- interstitial H near the interface of amorphous Al2O3 on ZnO(11-20), amorphous Al<sub>2</sub>O<sub>3</sub> layer, 1.9 Å away from interface 1, bonded to 1 oxygen when the charge is +1 and to 1 aluminum when it is -1: TASK (remark: one site in one model; shallow levels aren't counted) stable charge across the gap of ZnO 1 e